Calculated properties

- InSe(001) surface (Pnnm), film thickness 4.1 Å: HSE06@PBE ionisation energy 5.70 eV
- HfGeO4(100) surface (Cmmm), film thickness 13.2 Å: BLYP ionisation energy 7.72 eV
- NbVO5 (Cm), (010) surface, 5.5 Å film: hybrid DFT (HSE06) ionisation energy 7.64 eV
- InSb-I(110) surface, film thickness 11.7 Å: hybrid DFT (HSE06) ionisation energy 4.91 eV [experiment: ionisation energy 4.77 eV (single crystal, (110) face, photoelectric threshold)]
- ordered InTe0.25Se0.25S0.5 (Pm), nanosheet, 2 layers thick: r2SCAN+D4 (remark: doubtful) ionisation energy 6.09 eV
- Sn3CGe2 (P3m1), (11-20) surface, 4.1 Å film: DFT (PBEsol) ionisation energy 4.55 eV
- BiSbSeTe2 (P2/m), nanosheet, 1 ML: r2SCAN+D3(BJ) ionisation energy 5.29 eV
- InAlO3(11-20) surface (R3c), film thickness 7.7 Å: DFT (LDA) ionisation energy 6.86 eV
- MoAsF (R3m), sheet, 1 layer: LAK (remark: doubtful) ionisation energy 5.92 eV
- SnPb2S3 (Immm), (100) surface, 8.3 Å film: DFT (LDA) ionisation energy 4.64 eV
- HfO2(001) surface (Pbca), film thickness 15.3 Å: DFT (PBEsol) ionisation energy 7.26 eV
- CaMgGe(110) surface (F-43m), film thickness 9.6 Å: DFT (r2SCAN) ionisation energy 3.67 eV
- ordered Sc0.8Al0.2N(100) surface (C2/m), film thickness 18.0 Å: DFT (r2SCAN) ionisation energy 2.98 eV
- ZrTe5 (Cmcm), nanosheet, 2 layers thick: DFT (LDA) (remark: doubtful: the k-points may have missed a band edge, or a crossing of bands) ionisation energy 4.78 eV
- BiSbI6, nanosheet: DFT (r2SCAN) ionisation energy 6.48 eV
- 2H-GaP(11-20) surface, film thickness 15.3 Å: RPBE+D3 ionisation energy 5.25 eV [experiment: GaP (F-43m): ionisation energy 6.01 eV]